compound	symmetry	functional	remark	energy relative to the composition-weighted average of CaLi4P2 and CaLi4As2 in their R-3m forms [meV atom⁻¹]
AsCaLi4P	P2/m	CAM-B3LYP	doubtful: it includes the strain energy of another functional's geometry	2.487